{"formula": "RuCoRh", "sg": "P3m1", "xc": "PBE", "remark": "doubtful: it includes the strain energy of another functional's geometry", "formation energy [eV atom⁻¹]": 0.15}
{"formula": "PbZn4SeTe4", "sg": "R3m", "xc": "PBEsol", "volume per atom [Å³/atom]": 29.5}
{"formula": "TaOS", "sg": "Cmmm", "xc": "PW91", "electronic density of states near the Fermi level (within about 0.2 eV) [states/eV per atom]": 0.481}
{"formula": "TiNb5W2C4", "sg": "Pm", "case": "+0.8% uniaxial strain along [001]", "xc": "PBEsol", "electronic density of states near the Fermi level (within about 0.4 eV) [states/eV per atom]": 0.432, "energy difference ΔE with respect to the unstrained lattice [meV atom⁻¹]": 0.813, "longitudinal stress in uniaxial tension (+) or compression (−) [GPa]": 2.858}